DFT results

Calculations on dolomite-type BaTi(BO3)2 (R-3) with DFT (r2SCAN) yield a lattice thermal conductivity along the most conductive direction at room temperature (r2SCAN) of 3.31 W/mK. With DFT (r2SCAN), we obtain for tetragonal LaOF (P4/nmm) a lattice thermal conductivity along the most conductive direction at room temperature (r2SCAN) of 8.40 W/mK.